Ta₂ZnAl (#139), lattice fixed to that of Ta₂AuAl
functional: DFT-HSE06
average DOS within approximately ±0.2 eV of the Fermi level: 0.384 states/eV per atom